First-principles data

a bilayer of GaSe-type Ga2SSe (Se-Ga-Ga-S from the bottom) on GaSe with its upper layer shifted 1/6 of the cell's long diagonal from AbbA AccA stacking, sites lettered from the bottom, anions in capitals, strained to a common lattice, AbbA BaaB is at 1/3 by r²SCAN+rVV10 (remark: not checked against measurements) -> energy relative to AbbA BaaB stacking 39.61 meV per unit cell, interlayer spacing between the facing atomic planes 3.671 Å, electrostatic potential step (vacuum above minus below) -222.1 mV